DFT results

Q: What does TASK on r²SCAN geometries give for GaAlAs2 in the P-4m2 structure with 6.25% S occupancy of the As sublattice (1.4×10²¹ cm⁻³) (chemically ordered alloy, periodic neutral impurities, r2SCAN lattice of the undoped host, spin-orbit coupling neglected) (remark: not checked against measurements; the sampled k-points may miss some valleys)?
A: The Fermi level referenced to the CBM in the charged, jellium-compensated undoped cell with as many conduction electrons is 0.587 eV.

Task: estimate the r²SCAN + defect scattering theory result for an O–vacancy defect pair (O_i–V_Ir) in Al3Ir (space group P6_3/mmc, hexagonal) (remark: not checked against measurements; the lattice has imaginary phonons in one or more functionals; a host atom left its site as it relaxed; may depend on the cell's size).
Answer: direction-averaged residual resistivity per atomic percent in the dilute limit 91.9 μΩ cm per at.%, a-axis residual resistivity per atomic percent in the dilute limit 90.4 μΩ cm per at.% and dilute-limit defect resistivity per at.% for current along c 94.9 μΩ cm per at.%

Q: What does rev-vdW-DF2 give for the O penetration TS at TiSi(210) (Si/Ti-terminated) (axes b < c < a, the most weakly bound atom of an adsorbed layer of 5.1 O atoms/nm² (5 per cell), with the others left on the surface, between its most stable site on the surface and that up to 2.15 Å deep) (remark: the saddle leads to a state with a displaced host atom)?
A: The largest O-induced displacement of a host atom (all O atoms in the cell combined) is 0.72 angstrom and the host-lattice strain energy per cell due to all O atoms is 2.02 eV.

Q: What does ωB97X-D3(BJ) give for the gas-phase abstraction pathway from MoI4 + SiCl3 to MoI3 + SiCl3I?
A: The q_Hirshfeld(Mo) in product 1 is 0.35 e, the Si-I distance (new bond, second product) is 2.39 angstrom, the Mayer bond order between the newly bonded Si and I atoms in the second product is 1.24 and the Hirshfeld (stockholder) charge on the second product's Si atom is 0.29 e.